DFT results

Compound  Method  Remark  C-H distance in the transition state (breaking bond) [Å]  Magnitude of the transition state's imaginary frequency (rigid slab) [cm-1]  Net Bader charge on the adsorbate in the transition state [e]  Zero-point correction to the forward barrier [eV]
loss of one H atom from adsorbed CH3CH to the Ir(111) surface, leaving CH3C* and H*  rev-vdW-DF2  the saddle is mainly another motion than the bond's breaking  1.12  53  -0.15  -0.01
cyclo[CH2CHCHCHCHCH]* → C6H6* + H* on Ru(10-15)  rev-vdW-DF2  -  1.42  601  -0.33  -0.14